Calculations on TiSiS₄ (No. 3) with PBE yield an avg. NN distance at the S site (2 neighbors) of 2.200 Å.